First-principles data

[G0W0 with spin-orbit coupling] monoclinic AlBeZnLiS4 [Pc]: calculated energy gap = 5.39 eV
[DFT (r2SCAN)] hexagonal SrSiO3 (strontium metasilicate) [P6_3/mmc]: calculated energy gap = 6.05 eV